First-principles data

| compound | case | functional | remark | result |
|---|---|---|---|---|
| pristine (100) surface of TiN | reaction [C5H7O2]* + Mo(cht)(CO)3 → [C5H7O2]Mo(cht)(CO)2* + CO (Mo(cht)(CO)3 = tricarbonyl(cycloheptatriene)molybdenum) at a full inhibitor layer of acetylacetone (enol) (bound by Hacac → C5H7O2* + ½ H2; 3.4 per nm²), 1.78 nm² periodic slab model | rev-vdW-DF2//r2SCAN+rVV10 | not checked against measurements; from a constrained structure, not a true saddle | transition-state energy (relative to the separated reactants) 4.96 eV |
| amorphous HfO₂ surface bearing 6.7 OH groups per nm² | reaction O-H* + Y(MeCp)3 → O-Y(MeCp)2* + MeCpH (Y(MeCp)3 = tris(methylcyclopentadienyl)yttrium) at a full inhibitor layer of aniline (bound by aniline + OH* → C6H6N* + H2O; 4.2 per nm²), 1.19 nm² periodic slab model | HSE06-D3(BJ)//r2SCAN+rVV10 | not checked against measurements; a surface atom is drawn up, over an unknown barrier; from a constrained structure, not a true saddle; one patch of a glass that a learned potential made | transition-state energy (relative to the separated reactants) 2.77 eV; activation barrier (from the adsorbed state) 3.69 eV; shift of the transition-state energy by the inhibitor (inhibited less uninhibited surface, each at its best site) 3.82 eV |